Computed values

## the reaction CH2C(O)CHCCH* → CH2CCHCCH* + O* on Al/Ir-terminated IrAl(110) precovered with 11.7 Al per nm², 1.02 nm² cell
harmonic transition-state theory on rev-vdW-DF2 results
remark: this method missed its lab check on clean surfaces' barriers; the surface itself rearranges
log10 of the forward rate constant in s⁻¹ (200 °C): 0.8
log10 of the forward rate constant in s⁻¹ (300 °C): 3.1
log10 of the forward rate constant in s⁻¹ (400 °C): 4.8